DFT results

| Crystal | Space group | Theory | Mean electron mass [electron masses] |
|---|---|---|---|
| C14H9BrN4O | #12 | r²SCAN+rVV10 | 2.10 |
| CsTlPaBr6 | P-31c | r²SCAN+rVV10 | 11.00 |
| alpha-Tl2TeO3 | #50 | r²SCAN+rVV10 | 0.65 |
| elpasolite Rb2NaErF6 | - | DFT (r2SCAN) | 0.51 |